Crystal	Space group	Case	experiment	Method	Remark	Result
LaYTaNbO8	C2	-	-	MACE-MPA-0 (machine-learned potential)	-	G_VRH 56.41 GPa; VRH Young's modulus 147.9 GPa; maximum phonon frequency at Γ (simulation cell) 770.9 1/cm; mixing energy relative to LaYNb2O8 and LaYTa2O8 in the C2 structure 1.448 meV per atom; Poisson's ratio from the Hill-averaged bulk and shear moduli 0.311; longitudinal acoustic velocity (polycrystalline average) 5.634 km/s
Pt2Ge3	Pnma	(100) surface plane, 8.2 Å slab	-	PW91	-	density of electronic states g(E) within roughly 0.2 eV on either side of the Fermi level 0.584 states/eV per atom
chalcopyrite CuGaSe2	I-42d	(110) surface, 8.0 Å film	CuGaSe2 (I-42d): electron affinity = 4 eV	r2SCAN+D3(BJ)	-	electron affinity 4.07 eV
FeNi2Ge	P4/mmm	Bi substituting for Ge, 12.5% Bi	-	r2SCAN+rVV10	not the ground state	density of electronic states g(E) within roughly 0.4 eV on either side of the Fermi level 0.625 states/eV per atom; spin polarization ratio near the Fermi energy -24.41 %; total spin magnetic moment of the cell 26.06 Bohr magnetons; maximum atom-resolved spin moment 2.746 Bohr magnetons
Cs2Pd3Se4	Fmmm	-	-	DFT-PBE	-	ΔH_f -0.76 eV atom⁻¹
PtS	P42/mmc	(101) surface, 12.1 Å film	-	DFT-PBEsol	-	electron affinity 4.95 eV
GeSi2N4	P21/m	(010) surface plane, 7.4 Å slab	-	revTPSS	-	electron affinity 4.61 eV
SnC (tin carbide)	P63mc	neutral C self-interstitial (C_i), periodic cell with 36 atoms	-	PBE+D3(BJ)	-	calculated gap between the highest occupied and lowest unoccupied levels 0.000 eV
BiSbSeTe2	R3m	sheet, 1 layer	-	PBE+D3	doubtful	electron affinity 4.17 eV
TaNbC	P31m	-	-	DFT-r2SCAN	-	ΔH_f -0.64 eV atom⁻¹
zincite (zinc oxide)	-	-	a = 3.25, c = 5.21 Å (wurtzite, 300 K)	DFT-PBEsol	-	unit-cell parameter a 3.238 angstrom; unit-cell parameter c 5.225 angstrom
InGaSc3AlN6	Cm	-	-	PET-OMat-S (machine-learned potential)	-	G_VRH 55.46 GPa; VRH Young's modulus 147.2 GPa; maximum phonon frequency at Γ (simulation cell) 674.5 1/cm; Poisson's ratio from the Hill-averaged bulk and shear moduli 0.327; longitudinal acoustic velocity (polycrystalline average) 7.026 km/s; shear sound speed (polycrystalline) 3.560 km/s
ordered Zr0.5Ti0.5NCl	P2/m	sheet, 2 ML	-	HSEsol	doubtful: the step to a band edge, which was taken from another method's bands, may not hold here	calculated smallest direct gap 2.575 eV
pyrite-type palladium diselenide	-	-	-	MACE-MPA-0 (machine-learned potential)	-	ΔH_f -0.28 eV atom⁻¹
Pt2NiCd	C2/m	(010) surface plane, 6.9 Å slab	-	DFT-r2SCAN	-	density of electronic states g(E) within roughly 0.2 eV on either side of the Fermi level 1.185 states/eV per atom
AgAuCuSn	P3m1	(11-20) surface, 4.2 Å film	-	PBE+D3	-	WF 4.37 eV
Sn3Se2Te	P-3m1	-	-	DFT-r2SCAN	-	unit-cell parameter a 4.345 angstrom; unit-cell parameter c 10.60 angstrom; D_calc 6.150 g/cc; average nearest-neighbor distance 3.047 angstrom; shortest interatomic distance 3.024 angstrom
Al2B4P3N3	C2	-	-	r2SCAN+rVV10	doubtful: it includes the strain energy of another functional's geometry	ΔH_f -0.33 eV atom⁻¹
KNi2Se2	I4/mmm	-	-	DFT-PBEsol	doubtful: the average over energy may be far from the value at the Fermi level itself, and can even change the other way	density of electronic states g(E) within roughly 0.4 eV on either side of the Fermi level 1.087 states/eV per atom
PbBr2	P63mc	sheet, 1 layer	-	DFT (LDA)	-	IP 7.02 eV
ordered Si1.5Ge0.5C	I-4m2	-	-	DFT-r2SCAN	-	density of electronic states g(E) within roughly 0.4 eV on either side of the Fermi level 0.163 states/eV per atom
ZrAl3-type Pd3Tl	-	neutral Tl-on-Pd antisite (Tl_Pd) (site 3 of 3), periodic cell with 32 atoms	-	DFT-r2SCAN	-	average displacement of first-nearest-neighbor atoms away from the defect site 0.039 angstrom; largest atomic shift in the host crystal 0.151 angstrom
TaMo3S8	P-6m2	-	-	r2SCAN+rVV10	-	density of electronic states g(E) within roughly 0.4 eV on either side of the Fermi level 0.167 states/eV per atom
NiAgIn	P3m1	(11-20) surface, 8.9 Å film	-	DFT-PBEsol	-	calculated bandgap 0.00 eV
Pb2ZrTaO6	P4/mmm	N incorporated on the O sublattice (N_O) (next to 2 Ta), 16.7% N-doped	-	DFT-PBEsol	-	density of electronic states g(E) within roughly 0.4 eV on either side of the Fermi level 0.003 states/eV per atom
ordered In0.5Ga0.5S0.75Se0.25	P3m1	neutral Se-on-Ga antisite (Se_Ga) (site 2 of 2), relative to the pure elements, supercell of 32 atoms	-	PBE+D3(BJ)	-	E_form 2.52 eV
Zr2CN	P4/mmm	-	-	MACE-MPA-0 (machine-learned potential)	-	cell volume per atom 12.6 Å³ per atom
MgZn5O6	P31m	Ga incorporated on the Zn sublattice (Ga_Zn) (site 2 of 2), substituted fraction x = 1/15	-	DFT-PBE	-	unit-cell parameter a 5.701 angstrom; unit-cell parameter c 5.305 angstrom; average distance from the dopant site to its 4 nearest neighbors 1.908 angstrom; volumetric strain based on volume per atom 0.665 %
ordered In0.5Ga0.5P0.75Sb0.25	Cmm2	neutral Ga-on-Sb antisite (Ga_Sb), periodic cell with 32 atoms	-	DFT-PBEsol	doubtful	total spin magnetic moment of the cell 0.116 Bohr magnetons; maximum atom-resolved spin moment 0.017 Bohr magnetons
Zr4C3N	R-3m	-	-	DFT-PBEsol	-	unit-cell parameter a 3.288 angstrom; unit-cell parameter c 32.15 angstrom
ordered InSe0.5S0.5	R3m	-	-	PET-OMAD-S+D3(BJ) (machine-learned potential)	-	lowest ω_opt(Γ) (< 0 if imaginary) 24.83 1/cm
zinc blende niobium nitride	-	(110) surface plane, 6.7 Å slab	-	DFT-PBE	-	average nearest-neighbor distance 1.998 angstrom; film thickness t from the outermost nuclear positions 5.284 angstrom; shortest interatomic distance 1.944 angstrom